Computed values

We ran r2SCAN on Ca3RhC4 [C2/m] and found that its CIELAB lightness L* is 60, its a* coordinate in CIELAB color space is -3, its b* is -2 and its C* is 3. We ran r2SCAN on In5 La1 Ni2 [Immm] and found that its Ni–In nearest-neighbor distance is 2.51 Å and its La–Ni nearest-neighbor distance is 3.46 Å. We ran r2SCAN on Ir1 Pd1 Si4 Y2 [Amm2] and found that its Y 4d electron count per atom (filled states) is 2.1, its centroid of the occupied Y 4d PDOS (E_F = 0) is -2.66 eV, its Ir 5d electron count per atom (filled states) is 8.1, its centroid of the occupied Ir 5d PDOS (E_F = 0) is -3.68 eV, its Pd 4d electron count per atom (filled states) is 9.2 and its centroid of the occupied Pd 4d PDOS (E_F = 0) is -4.59 eV. We ran r2SCAN with spin–orbit coupling on Ag2 Na2 Se4 Th1 [C2/m] and found that its valence-band spin-splitting energy is 0.00 meV, its valence-band spin-splitting coefficient α is 0.00 eV Å, its magnitude of the conduction-band spin splitting is 0.00 meV and its k-linear conduction-band spin-splitting coefficient is 0.00 eV Å. We ran r2SCAN+rVV10 on Ba2 In2 Sb4 Sr1 [C2/m] and found that its Im ε_inter at ħω = 3 eV is 17 and its Im ε_inter at ħω = 5 eV is 7.4. When Al1 Fe1 Ta6 [Pm-3] is calculated with r2SCAN, the calculated E_gap is 0.00 eV. We ran r2SCAN on La4YAu5 [P4/mmm] and found that its ΔE_f is -0.85 eV atom⁻¹. We ran r2SCAN on Al4 Ba2 In3 Zn1 [P-4m2] and found that its ρ is 5.14 g/cm^3. When La1 Ni1 P1 Rh1 Sn1 [P4/nmm] is calculated with r2SCAN, the reflectance at 450 nm is 44 %, the reflectance at 550 nm is 44 %, the reflectance at 633 nm is 46 % and the reflectance at 650 nm is 47 %. We ran r2SCAN on Mg2Ni [I4/mcm] and found that its plasma frequency ω_p is 4.08 eV, its RMS Fermi velocity is 5.63 ×10⁵ m/s, its ρλ is 18.0 ×10⁻¹⁶ Ω m², its min. plasma freq. is 3.24 eV, its maximum plasma energy ħω_p is 4.44 eV and its ρ × λ (best axis) is 15.4 ×10⁻¹⁶ Ω m². We ran r2SCAN on Ag1 Cu3 [P4/nmm] and found that its elastic stiffness constant C11 is 185 GPa, its elastic stiffness constant C12 is 101 GPa, its elastic stiffness constant C13 is 136 GPa, its elastic stiffness constant C33 is 145 GPa, its elastic stiffness constant C44 is 70.5 GPa and its elastic stiffness constant C66 is 53.3 GPa. When CaPd4In3 [P4/mmm] is calculated with r2SCAN, the K_0 is 106 GPa. When Bi1 S3 Tl3 [P21/m] is calculated with r2SCAN+rVV10, the mean Bader charge on thallium atoms is 0.52 e, the mean Bader charge on bismuth atoms is 1.36 e and the mean Bader charge on sulfur atoms is -0.98 e. We ran r2SCAN on B2 Ba3 O12 Ti3 [P-62m] and found that its dE_g/dP is 19.5 meV/GPa, its calculated volume deformation potential of the band gap a_V is -2.94 eV, its calculated direct-gap volume deformation potential a_V is -4.26 eV and its modulus of hydrostatic compression is 151 GPa. We ran r2SCAN+U+rVV10 on Mn(HSO4)2·H2O [P21/c] and found that its V_zz(Mn) is -1.06 ×10²¹ V/m², its Mn quadrupolar asymmetry parameter η_Q is 0.36, its unsigned quadrupole coupling constant (QCC) of Mn is 8.47 MHz and its highest Mn NQR frequency is 2.48 MHz. When C18H8CuF4N2O4 [P-1] is calculated with r2SCAN+rVV10, the electron effective mass at 10° from the c axis is 33 m0 and the effective mass of electrons at an angle of 26° to [110] is 40 m0. We ran r2SCAN on NpNi2Ge2 [I4/mmm] and found that its Bader volume averaged over Np sites is 20.5 Å3, its Bader volume averaged over Ni sites is 13.2 Å3 and its Bader volume averaged over Ge sites is 16.9 Å3. When AuCu3-type MgPd3 is calculated with r2SCAN, the Mg–Pd nearest-neighbor distance is 2.78 Å. When C13H9BrF3N [P21/m] is calculated with r2SCAN with spin–orbit coupling, the valence-band spin-splitting energy is 0.00 meV, the valence-band spin-splitting coefficient α is 0.00 eV Å, the magnitude of the conduction-band spin splitting is 0.00 meV and the k-linear conduction-band spin-splitting coefficient is 0.00 eV Å. When Ru2GaGe [Fm-3m] is calculated with r2SCAN, the elastic stiffness constant C11 is 397 GPa, the elastic stiffness constant C12 is 150 GPa and the elastic stiffness constant C44 is 70.0 GPa. When Ag4 Ca1 Zn2 [I4/mmm] is calculated with r2SCAN, the mean atomic volume is 18.4 Å³ per atom. When Ir1 Pd3 Y4 [P4/mmm] is calculated with r2SCAN, the K_0 is 105 GPa. We ran r2SCAN on Ga6 Ru5 Sc1 [Immm] and found that its optical absorption per unit volume of a small spherical particle in water between 400 and 700 nm is 15 μm²/μm³ and its optical absorption per unit volume of a small spherical particle in water between 700 and 1350 nm is 5.1 μm²/μm³. When Al2VF9 [P-3m1] is calculated with r2SCAN+U, the net magnetization is 0.15 T.